DFT results

Formula; Symmetry; Case; Method; Remark; Result
Ni3Pt5(104) surface; P4/mmm; Ni3Pt5-terminated, with Ni3Pt5 beneath; r2SCAN; -; surface energy 1.75 J/m^2
Ti5Si3B(0001) surface; P6_3/mcm; Ti2B-terminated, with Ti3Si3 beneath; r2SCAN; -; work function φ 2.76 eV
hexagonal Ni3In; -; dilute Mn impurity; r2SCAN; "it replaces Ni; with a chemical potential of 0.0 eV for the replaced atom"; impurity solution energy relative to its pure element -0.33 eV
MgCd3O4; P-43m; (100) surface, ending in half a plane of Cd over 2 O; r2SCAN; -; surface energy 1.52 J/m^2
LiCuCO3; P2_1/c; Zn at the Li position (Zn_Li), at the allowed chemical potentials that minimize its formation energy; r2SCAN with HSE06 band edges; -; energy of defect formation with the Fermi level at the gap centre 2.21 eV
Cu2Ga2TeS3(11-1) surface; C2; CuGaTeS-terminated, with Cu beneath, from the bulk band edges; r2SCAN; -; VBM depth below vacuum 5.01 eV
HfZrO4; Pc; Sc-Al pair (Sc_Hf–Al_Zr), long-range-ordered alloy; HSE06; "the host may rearrange around Al_Zr–Sc_Hf(0); Al_Zr–Sc_Hf can rearrange into a lower defect"; spin magnetic moment in the 0 charge state 0 μB
half-Heusler MgNiBi; F-43m; -; r2SCAN; -; Fermi-level density of states g(E_F) in the presence of SOC 0.45 per eV per atom
Y2Hf2O5Se2; I4/mmm; Hf on Y's site, in the growth that favours it most; r2SCAN with HSE06 band edges; further charges may be stable; "formation energy (charge +1, Fermi level at VBM) -0.56 eV; formation energy (charge 0, Fermi level at VBM) 1.93 eV; formation energy (charge -1, Fermi level at VBM) 5.18 eV"
zinc-blende CdTe; -; vacancy-Na pair (V_Cd–Na_Cd); HSE06; shallow levels aren't counted; "highest stable charge state 0 e; lowest stable charge state q_min -3 e"
Sr2BN2I(210) surface; P2_1/m; terminated by 2 N, with SrN2 beneath, from the bulk band edges; HSE06; -; E_vac − E_CBM 1.34 eV
Sr4Hf3SnO12; P-1; Hf vacancy, site 1b at 0 0 0.5, in the growth that favours it most; r2SCAN with HSE06 band edges; -; energy of defect formation with the Fermi level at the gap centre 2.01 eV
CuBSeS(010) surface; Cc; Se-terminated, with Cu beneath, from the bulk band edges; r2SCAN; -; E_vac − E_CBM 3.37 eV
BaAs2O6; C2/c; -; r2SCAN; -; formation energy per atom -1.91 eV atom⁻¹
Mg2OSe; Pmmn; N on Se's site; r2SCAN with HSE06 band edges; further charges may be stable; "zero-phonon line (ZPL) for electron capture at q = 0 2.73 eV; relaxation energy E_rel (electron capture, initial charge 0) 0.97 eV; mean energy of the phonons coupled to electron capture by a center of charge 0 39 meV; Huang–Rhys factor S (lower bound, electron capture, q = 0) 24.8; configuration-coordinate crossing-point barrier for electron capture by the 0 charge state 0.81 eV; photoluminescence peak energy for radiative recombination of a conduction-band electron with the defect in charge state 0 1.77 eV"
ScSbSe; P4/nmm; dilute Mn impurity; r2SCAN; it replaces Sc; "solution energy at the solubility limit 0.37 eV; solute-induced volume change -0.1 Å³ per solute atom; solute magnetic moment 4.3 μB"